DFT results

Sr3MnGe2O9 (space group P-3m1) by r²SCAN → maximum atomic magnetic moment μ$_{max}$ 2.45 Bohr magnetons, saturation magnetisation μ_0M_s 0.00 T, E(lowest non-FM order) − E(FM) -8 meV per magnetic atom
AlMg$_{15}$Te$_{8}$Se$_{8}$(12-32) surface (space group R3m) by r²SCAN (remark: perhaps lowered by a distortion) → γ$_{surf}$ 0.56 J/m²
Ca$_{2}$PdSnS$_{6}$O$_{24}$ (space group R3) by HSEsol → calculated E$_{g}$^dir 3.12 eV, calculated SOC-corrected band gap 3.03 eV, mass density 3.09 g/cm³, decomposition energy ΔE$_{d}$ (compound minus competing phases) 23 meV atom⁻¹
Al$_{3}$ZnCu$_{2}$PdRh (space group R3m) by HSE → calculated VBM–CBM gap 0.00 eV
Sn$_{4}$AgPt$_{3}$ (space group P-3m1) by r²SCAN → mass density 11.49 g/cm³, decomposition energy ΔE$_{d}$ (compound minus competing phases) 68 meV atom⁻¹, energy of cohesion 4.52 eV/atom, density of states at the Fermi level 0.34 per eV per atom
CrRb$_{2}$Se$_{3}$ (space group C2/m) by r²SCAN+rVV10 → cell volume per atom 32.7 Å³ per atom
La6Nd4Ir23 (space group C2/m) by r²SCAN (remark: 4f moments left out) → net spin moment 0.00 μB/atom
LiSrLa3ZnSb2O12 (space group P21) by r²SCAN → bulk modulus 121 GPa
triclinic B6 F24 Mg2 Tc1 (space group P1̄, No. 2) by r²SCAN+rVV10 → cell volume per atom 11.4 Å³ per atom
ilmenite-type MnGeO$_{3}$ by r²SCAN+U → O₂ evolution overvoltage 0.57 V, ΔG(OH* → O*) 1.80 eV, free energy of adsorption ΔG$_{ads}$ of OH 0.85 eV, absolute deviation of the OH* → O* reaction free energy from 1.6 eV 0.20 eV
hexagonal Au1 N3 W2 (space group P6̄m2, No. 187) by r²SCAN → ΔE$_{f}$ -0.34 eV/atom
Pt$_{2}$Ni$_{2}$H (space group R-3m) by r²SCAN → net spin moment 0.00 μB/atom
trigonal Ag8 Be1 Ni8 Pt19 (space group P3̄m1, No. 164) by r²SCAN → cell volume per atom 14.7 Å³ per atom
BaZr5TlN (space group Pmmn) by GGA-PBEsol → ΔE$_{f}$ -0.56 eV/atom
Bi$_{7}$BePd$_{16}$ (space group P-1) by r²SCAN → mass density 12.14 g/cm³, decomposition energy ΔE$_{d}$ (compound minus competing phases) 68 meV atom⁻¹, energy of cohesion 3.78 eV/atom, density of states at the Fermi level 0.36 per eV per atom
Cs$_{2}$MnAlC$_{6}$N$_{6}$ (space group Fm-3m), H$_\text{i}$ center by r²SCAN+rVV10, against HSE06's band edges → acceptor level position above E$_{v}$ 1.89 eV, min(E$_{T}$ − E$_{V}$, E$_{C}$ − E$_{T}$) for the deepest defect level 1.89 eV, E$_{f}$(H_i⁺, E$_{F}$ = E$_{VBM}$) 0.98 eV